Calculations on a neutral interstitial carbon atom in Al4RhLaSi2 (space group P4/mmm) (32-atom host supercell, chemical potentials taken from the elemental phases) with r²SCAN+SOC (remark: doubtful: it includes the strain energy of another functional's geometry) yield an energy of formation of 2.00 eV.
Calculations on a neutral strontium vacancy defect (site 1 of 2) in PdSrTe (space group P-6m2) (36-atom host supercell, chemical potentials taken from the elemental phases) with PET-MAD-S 1.6 (machine-learned potential) yield an energy of formation of 3.74 eV.
Calculations on a (100) slab of Au3SrSi2 (space group C2/m) (21.9 Å slab) with WC yield an average DOS within approximately ±0.2 eV of the Fermi level of 0.338 states/eV per atom.
With MACE-MPA-0 (machine-learned potential), we obtain for Rh3Si (space group I4/mcm) a volume per atom of 13.7 Å^3/atom.
With HSE06, we obtain for HfZrSi4 (space group P-1) an enthalpy of formation of -0.65 eV atom⁻¹.
Calculations on a (110) slab of ZnInScSe3 (space group Cmcm) (7.5 Å slab) with HISS yield a calculated band gap of 2.94 eV.
With PBEsol+D3(BJ), we obtain for a (110) slab of CaSrGe (space group F-43m) (10.4 Å slab) an ionization energy of 2.33 eV.
With PBEsol+SOC, we obtain for Gd substituting for Hf in cotunnite HfO2 (space group Pnma) (25% Gd) a total spin magnetic moment of the cell of 5.966 μ_B, a max. atomic spin moment ms of 6.682 μ_B and a maximum on-site orbital magnetic moment (absolute value) of 0.017 μ_B.
Calculations on Al substituting for Fe (next to 4 Fe, 2 Pd and 6 Pt) in Fe5Pt4Pd (space group P2/m) (1 in 20) with r²SCAN yield a length of lattice vector a of 4.591 Å, a cell parameter along the b axis of 2.753 Å, a lattice constant c of 11.06 Å, a mean dopant–neighbour distance over the 12 closest atoms of 2.705 Å and a volume change per atom of 0.249 %.
Calculations on a (11-20) slab of ordered In0.75Ga0.25As (space group P3m1) (10.5 Å slab) with PET-OMat-S+D3(BJ) (machine-learned potential) yield a surface energy σ of 0.59 J m-2.
Calculations on a neutral copper vacancy defect in Al2CuPt2Ru (space group P-4m2) (24-atom supercell) with HSE06 yield an average DOS within approximately ±0.4 eV of the Fermi level of 0.439 states/eV per atom.
With r²SCAN+rVV10, we obtain for ordered HfS1.25Se0.5Te0.25 (space group Cm) (remark: doubtful: the average over energy may be far from the value at the Fermi level itself, and can even change the other way) an average DOS within approximately ±0.4 eV of the Fermi level of 0.135 states/eV per atom.